Computed values

Crystal; Symmetry; Theory; Theoretical bandgap [eV]
AsC₂SZr₄; P-6m2; HSEsol; 0.0